First-principles data

* CoNiSi4 (R-3m), biaxially strained by +3% in the (0001) plane, cell otherwise fixed: DFT (PBEsol) calculated band-gap energy 0.00 eV
* Ta3Mo3N4 (P4mm), +1% uniaxial strain along [110]: LDA (VWN) calculated band-gap energy 0.00 eV
* LaYAl2O6 (P4/mmm): HSE06 hybrid DFT calculated band-gap energy 4.65 eV
* MgS (P63mc), -1.5% uniaxial deformation along [1-100]: HSE06@PBE calculated band-gap energy 4.38 eV
* RbCl (Pm-3m), +1% biaxial strain in the (111) plane: AM05 calculated band-gap energy 4.72 eV; vs experiment: unstrained RbCl (Fm-3m): band gap = 8.3 eV
* Al2N6Sc3Y (C2), biaxial ε∥ = -1%, (001) plane: DFT (PBEsol) calculated band-gap energy 0.44 eV
* C2HfZr (R-3m): r2SCAN+SOC calculated band-gap energy 0.00 eV
* CSn (P63mc): HSE06@PBE calculated band-gap energy 1.41 eV
* wurtzite AlN, +2% uniaxial deformation along [0001]: DFT (PBE) calculated band-gap energy 4.05 eV; vs experiment: unstrained AlN (wurtzite, P63mc): band gap = 6.2 eV (298 K)
* AgIn2KSe4 (I-4), P = 4 GPa: DFT (PBEsol) calculated band-gap energy 0.00 eV
* Be2Ir4GaAl (R-3m), +1.6% biaxial strain in the (0001) plane: LAK calculated band-gap energy 0.00 eV
* S7SeTi4 (R3m): HSE06 hybrid DFT (remark: doubtful: the step to a band edge, which was taken from another method's bands, may not hold here) calculated band-gap energy 0.00 eV
* Pb3ZrTi2O9 (Cmmm): HSE06 hybrid DFT calculated band-gap energy 3.28 eV
* CHfN4Zr4 (R3m), biaxial ε∥ = -1.5%, (0001) plane: optB86b-vdW calculated band-gap energy 0.00 eV
* HfO4Ti (Cm): GLLB-SC calculated band-gap energy 5.39 eV; vs experiment: HfO4Ti (orthorhombic, Pbcn): optical gap = 3.42 eV (film, annealed, indirect allowed transition, XPS Hf:Ti 0.38:0.62, optical absorption)
* GaAl4P5 (Imm2), +0.5% uniaxial strain along [010]: PBE+D3(BJ) calculated band-gap energy 1.57 eV
* I2InP2V (Pm): HSE06 hybrid DFT calculated band-gap energy 0.31 eV
* O9Sr3TiZr2 (Cmmm): PBE0+D3(BJ)-ATM calculated band-gap energy 4.88 eV
* cubic HfO2 (Fm-3m): HSE06@PBE calculated band-gap energy 5.63 eV; vs experiment: HfO2 (monoclinic, P21/c): band gap = 5.8 eV
* N6Sc5Y (P2/m): HSE03 calculated band-gap energy 0.67 eV
* Ga3In2N6Y (P3m1), biaxial ε∥ = -0.75%, (0001) plane: HSE06@PBE calculated band-gap energy 1.61 eV
* akimotoite (MgSiO3) (R-3), -3% biaxial strain in the (0001) plane: mBJ calculated band-gap energy 8.19 eV; vs experiment: unstrained MgSiO3 (enstatite, Pbca): band gap = 8.8 eV (300 K, normal-incidence specular reflectance)
* Li2S (P42/mnm): PBE0@PBE calculated band-gap energy 4.45 eV
* Hg3Zn5S8 (Pm), +2% uniaxial strain along [010]: DFT (PBE) calculated band-gap energy 1.18 eV
* BInP2 (P-4m2): HSE06@PBE calculated band-gap energy 0.78 eV
* Al2AsP (P3m1), biaxial ε∥ = -0.75%, (0001) plane: BLYP calculated band-gap energy 1.54 eV
* InNbO4 (I-4m2), at the lattice parameters of ScNbO4: DFT (PBEsol) calculated band-gap energy 1.90 eV
* hexagonal Si2W: r2SCAN meta-GGA (remark: doubtful: the gap is so narrow that the bands may be crossed or inverted) calculated band-gap energy 0.13 eV; vs experiment: Si2W (hexagonal, P6222): band gap = 0.4 eV (film, thermal gap from intrinsic region above 800 K, metastable phase, sheet resistivity vs temperature)
* Ag2CoCu5 (P3m1), -0.75% uniaxial deformation along [1-100]: DFT (PBE) calculated band-gap energy 0.00 eV
* BaCaHf2O6 (P4/mmm), at 9 GPa: r2SCAN meta-GGA calculated band-gap energy 4.33 eV
* HgSnZn2 (Cm): vdW-DF2 calculated band-gap energy 0.00 eV
* AlN2Sc (P3m1): PBE0 calculated band-gap energy 5.09 eV